Formula	Case	Functional	Remark	Result
α-quartz silica	boron replacing silicon, charge +1, spin 1, about C2 symmetry, nucleus: O with 2 Si at 1.59 to 1.63 Å, 2.61 Å from the atom with the most spin, mean of 2 alike	PBEsol on HSE06 geometries	a lower, rearranged state exists; HSE06, which gave the structure, may spread the hole too far	¹⁷O A_iso -1.28 MHz; ¹⁷O axial hyperfine parameter b with A∥ = a + 2b -5.62 MHz; nuclear quadrupole coupling constant of ¹⁷O -5.02 MHz; Voronoi atomic spin population ρ 0.069 electrons
monoclinic hafnium oxide	interstitial carbon, charge +3, spin 1/2, about C1 symmetry, nucleus: O with 1 C at 1.35 Å and 3 Hf at 2.23 to 2.41 Å, 1.35 Å from the atom with the most spin	DFT-HSE06	this charge is never the stable one	¹⁷O A_iso -25.1 MHz; ¹⁷O axial hyperfine parameter b with A∥ = a + 2b -16.8 MHz; nuclear quadrupole coupling constant of ¹⁷O -7.78 MHz; EFG asymmetry parameter η 0.45; Voronoi atomic spin population ρ 0.091 electrons; local s-channel spin population (PAW-sphere projection) 0.003 electrons